Within optB88-vdW, ordered W0.25Mo0.75N [P-3m1, No. 164] is found to have a density of states within about 0.2 eV of the Fermi level of 0.368 states/eV per atom.
Li2Sn2C3 [R3m, No. 160] ((0001) biaxial strain, ε = +0.8%) was studied in r²SCAN, where its density of states within about 0.2 eV of the Fermi level equals 0.322 states/eV per atom.
Ta2NbC3 [Immm] (-3.6% uniaxial strain along [100], other dimensions held) was studied in GGA-PBEsol, where its density of states within about 0.2 eV of the Fermi level equals 0.301 states/eV per atom, its energy relative to the unstrained cell equals 29.87 meV/atom and its uniaxial stress, positive in tension equals -25.09 GPa.
Within LDA (VWN), VGeSi [Fdd2, No. 43] (+0.75% strain applied along the [100] axis) is found to have a density of states within about 0.2 eV of the Fermi level of 0.620 states/eV per atom.
HfTa3Si4 [Pmmm, No. 47] (under 20 GPa) was studied in LDA, where its density of states within about 0.2 eV of the Fermi level equals 0.401 states/eV per atom.
ordered Ga0.5In0.5Sb [P3m1, No. 156] was studied in GGA-PBE, where its density of states within about 0.2 eV of the Fermi level equals 0.021 states/eV per atom.
Within GGA-PBE, rocksalt LaTe [Fm-3m, No. 225] is found to have a density of states within about 0.2 eV of the Fermi level of 0.726 states/eV per atom, a mean Fermi velocity of 6.164 10⁵ m/s, a shear modulus (Hill average) of 21.71 GPa, a Young's modulus (Hill average) of 57.62 GPa, an elastic constant C11 of 140.2 GPa and an elastic constant C12 of 12.98 GPa.
Nb2CAs MAX phase [P63/mmc, No. 194] ((0001) biaxial strain, ε = +2.4%) was studied in WC, where its density of states within about 0.2 eV of the Fermi level equals 0.332 states/eV per atom.
Within PBE+D3, Sr2ZnBi2 [Ibam, No. 72] (+2.4% strain applied along the [001] axis) (remark: doubtful) is found to have a density of states within about 0.2 eV of the Fermi level of 0.102 states/eV per atom.
Within GGA-PBE, VNb2GeSi5 [I4mm] (at 6 GPa) is found to have a density of states within about 0.2 eV of the Fermi level of 0.339 states/eV per atom.
Within SCAN, tetragonal CsO2 (ε_biax = +2% in the (001) plane, all other strains zero) is found to have a density of states within about 0.2 eV of the Fermi level of 2.326 states/eV per atom, a mean Fermi velocity of 0.906 10⁵ m/s, an energy relative to the unstrained cell of 2.637 meV/atom and a mean in-plane stress, positive in tension of 1.116 GPa.
Within GGA-PBE, NiAl [R-3m, No. 166] ((0001) biaxial strain, ε = +3%) is found to have a density of states within about 0.2 eV of the Fermi level of 0.404 states/eV per atom, a mean Fermi velocity of 6.439 10⁵ m/s, an energy relative to the unstrained cell of 18.59 meV/atom and a mean in-plane stress, positive in tension of 7.148 GPa.